Computed values

Q: What does PBEsol give for tetragonal calcium gold gallium selenide Ca2AuGaSe4 in I-42m, tetragonal?
A: The calculated direct gap Eg,dir is 0.951 eV.

Q: What does LDA give for hexagonal U-Hg compound UHg2 in P6/mmm, hexagonal?
A: The heat of formation is 0.10 eV atom⁻¹.
When it is measured, the formation enthalpy is -3.9 kcal/mol.

Task: estimate the MS0 result for rhombohedral V6C3O in R3, rhombohedral (remark: doubtful: it includes the strain energy of another functional's geometry).
Answer: heat of formation -0.75 eV atom⁻¹

Task: estimate the r2SCAN result for tetragonal Mg-Zr-Au compound MgZrAu in P4/nmm, tetragonal.
Answer: B0 76 GPa

Q: What does MN15 give for monoclinic KrF3 in P2_1/c, monoclinic (at 1.5 GPa)?
A: The calculated direct gap Eg,dir is 6.692 eV.

Task: estimate the r2SCAN result for monoclinic Nb-Ni compound NbNi5 in C2/m, monoclinic.
Answer: lattice parameter along the a axis 8.072 angstrom, cell parameter along the b axis 3.553 angstrom, c lattice constant 5.103 angstrom, ρ 9.278 g/cm³, nearest-neighbor distance averaged over all atoms 2.489 angstrom and cell angle beta (conventional cell) 109.1 deg

Q: What does PBEsol+DMFT give for cubic manganese germanide Mn3Ge in Pm-3m, cubic?
A: The maximum long-time d-shell magnetic moment in the paramagnetic phase is 1.917 μ_B and the largest equal-time local magnetic moment of any d shell is 2.609 μ_B.

Q: What does WC give for Ba2SrI6 in P-62m (+1.6% uniaxial strain along [11-20])?
A: The calculated E_gap is 2.76 eV.